Calculated properties

transition-state theory on optB88-vdW//r²SCAN+rVV10 gives MoO2Cl2 adsorbed on a full inhibitor layer of 2,2,6,6-tetramethyl-3,5-heptanedione (enol) (bound by Hthd + OH* → C11H19O2* + H2O; 1.8 per nm²), less one molecule per cell, on amorphous Al2O3 with 7.2 OH per nm² (1.11 nm² cell, gas at 10 Pa) (remark: not checked against measurements; one patch of a glass that a learned potential made; the slab has a lower form; with estimated vibrations) a log10 of the equilibrium fractional coverage by the intact molecule, ignoring reactions (400 °C) of -0.8.
transition-state theory on rev-vdW-DF2//r²SCAN+rVV10 gives (cyclopentadienyl)tris(dimethylamido)hafnium adsorbed on a full inhibitor layer of aniline (bound by aniline → C6H6N* + ½ H2; 5.4 per nm²) on clean Cu(111) (10 Pa gas pressure, 1.48 nm² cell) (remark: not checked against measurements; with estimated vibrations) a log10 of the equilibrium fractional coverage by the intact molecule, ignoring reactions (250 °C) of -11.0.
transition-state theory on HSE06-D3(BJ)//r²SCAN+rVV10 gives bis(ethylcyclopentadienyl)ruthenium adsorbed on a full inhibitor layer of HCOOH (bound by HCOOH + OH* → CHO2* + H2O; 1.4 per nm²) on methyl-functionalized amorphous SiO2 (model of SiOCH) with 2.8 Si-CH3/nm² and 1.4 OH/nm² (10 Pa gas pressure, 1.45 nm² cell) (remark: not checked against measurements; one patch of a glass that a learned potential made; the slab may have a lower form; with estimated vibrations) a log10 of the equilibrium fractional coverage by the intact molecule, ignoring reactions (250 °C) of -7.7.
transition-state theory on rev-vdW-DF2//r²SCAN+rVV10 predicts that butyltrihydroxysilane adsorbed on clean W(110) (10 Pa gas pressure, 1.13 nm² cell) (remark: this method missed its lab check on desorption; the adsorbed molecule has a nearly broken bond) has a log10 of the equilibrium fractional coverage by the intact molecule, ignoring reactions (250 °C) of -0.1.
transition-state theory on r²SCAN+rVV10 predicts that MoCl5 adsorbed on a full inhibitor layer of ethanol (bound by EtOH + OH* → C2H5O* + H2O; 5.6 per nm²) on Cu2O(100) with a bridging OH density of 5.6 nm⁻², as a model of the native oxide on Cu (10 Pa gas pressure, 1.43 nm² cell) (remark: not checked against measurements; the adsorbed precursor is ionized, so this holds only at about one per cell; with estimated vibrations) has a log10 of the equilibrium fractional coverage by the intact molecule, ignoring reactions (400 °C) of -5.2.
transition-state theory on optB88-vdW//r²SCAN+rVV10 predicts that bis(cyclopentadienyl)dimethylhafnium adsorbed on a full inhibitor layer of trimethoxy(propyl)silane (bound by Si(nPr)(OMe)3 + H* → SiC5H13O2* + CH4O; 2.5 per nm²), less one molecule per cell, on amorphous HfO2 with 6.7 OH/nm² (10 Pa gas pressure, 1.19 nm² cell) (remark: not checked against measurements; one patch of a glass that a learned potential made; with estimated vibrations) has a log10 of the equilibrium fractional coverage by the intact molecule, ignoring reactions (250 °C) of -2.5.
transition-state theory on optB88-vdW//r²SCAN+rVV10 predicts that tricarbonyl(trimethylenemethane)ruthenium adsorbed on a full inhibitor layer of acetic acid (bound by AcOH + OH* → C2H3O2* + H2O; 3.9 per nm²) on amorphous Ta2O5 with 4.7 OH/nm² (10 Pa gas pressure, 1.27 nm² cell) (remark: not checked against measurements; one patch of a glass that a learned potential made; the slab has a lower form; with estimated vibrations) has a log10 of the equilibrium fractional coverage by the intact molecule, ignoring reactions (250 °C) of -4.6.
transition-state theory on ωB97M-V//r²SCAN+rVV10 gives (cyclopentadienyl)tris(dimethylamido)hafnium adsorbed on a full inhibitor layer of 2,2,6,6-tetramethyl-3,5-heptanedione (enol) (bound by Hthd + NH2* → C11H19O2* + NH3; 1.7 per nm²), less one molecule per cell, on amorphous Si3N4 with surface densities of 4.3 NH2 and 4.3 NH per nm² (10 Pa gas pressure, 1.16 nm² cell) (remark: not checked against measurements; one patch of a glass that a learned potential made; the reference layer relaxed to a lower form; the slab has a lower form; with estimated vibrations) a log10 of the equilibrium fractional coverage by the intact molecule, ignoring reactions (250 °C) of -5.8.
transition-state theory on HSE06-D3(BJ)//r²SCAN+rVV10 predicts that H2 adsorbed on a full inhibitor layer of (dimethylamino)trimethylsilane (bound by SiMe3(NMe2) + H* → SiC3H9* + C2H7N; 2.7 per nm²) on a-WO3 surface (4.1 OH nm⁻²) representing the native oxide of tungsten (10 Pa gas pressure, 1.46 nm² cell) (remark: r2SCAN+rVV10 missed its lab check on layers' densities and losses; one patch of a glass that a learned potential made) has a log10 of the equilibrium fractional coverage by the intact molecule, ignoring reactions (250 °C) of -7.6.
transition-state theory on optB88-vdW//r²SCAN+rVV10 predicts that dicarbonyl(methylcyclopentadienyl)(nitrosyl)molybdenum adsorbed on a full inhibitor layer of bis(dimethylamino)dimethylsilane (bound by SiMe2(NMe2)2 → SiC4H12N* + C2H6N*; 1.1 per nm²) on clean (100)-oriented TiN surface (10 Pa gas pressure, 1.78 nm² cell) (remark: not checked against measurements; it binds more strongly between the inhibitors; with estimated vibrations) has a log10 of the equilibrium fractional coverage by the intact molecule, ignoring reactions (250 °C) of -3.2.
transition-state theory on optB88-vdW//r²SCAN+rVV10 predicts that dicarbonyl(methylcyclopentadienyl)(nitrosyl)molybdenum adsorbed on a full inhibitor layer of bis(dimethylamino)dimethylsilane (bound by SiMe2(NMe2)2 → SiC6H17N2* + ½ H2; 2.0 per nm²), less one molecule per cell, on bare Mo(110) (1.54 nm² cell, gas at 10 Pa) (remark: not checked against measurements; the adsorbed molecule has taken so much charge that it has all but reacted; with estimated vibrations) has a log10 of the equilibrium fractional coverage by the intact molecule, ignoring reactions (250 °C) of 0.0.
transition-state theory on rev-vdW-DF2//r²SCAN+rVV10 gives H2 adsorbed on a full inhibitor layer of acetic acid (bound by AcOH → C2H3O2* + ½ H2; 7.6 per nm²) on clean Ru(0001) (10 Pa gas pressure, 1.57 nm² cell) (remark: r2SCAN+rVV10 missed its lab check on layers' densities and losses; includes a rearrangement of the surface) a log10 of the equilibrium fractional coverage by the intact molecule, ignoring reactions (250 °C) of -11.1.
transition-state theory on rev-vdW-DF2//r²SCAN+rVV10 gives H2 adsorbed on a full inhibitor layer of acetylacetone (enol) (bound by Hacac + OH* → C5H7O2* + H2O; 3.0 per nm²) on m-ZrO2(-111) hydroxylated with 4.5 bridging OH nm⁻² (10 Pa gas pressure, 1.33 nm² cell) (remark: r2SCAN+rVV10 missed its lab check on layers' densities and losses) a log10 of the equilibrium fractional coverage by the intact molecule, ignoring reactions (250 °C) of -8.9.
transition-state theory on HSE06-D3(BJ)//r²SCAN+rVV10 predicts that H2O adsorbed on a full inhibitor layer of butylphosphonic acid (bound by BuPO3H2 + OH* → PC4H10O3* + H2O; 3.4 per nm²) on amorphous TiO2 with 4.1 OH per nm² (1.46 nm² cell, gas at 10 Pa) (remark: r2SCAN+rVV10 missed its lab check on layers' densities and losses; one patch of a glass that a learned potential made) has a log10 of the equilibrium fractional coverage by the intact molecule, ignoring reactions (250 °C) of -6.4.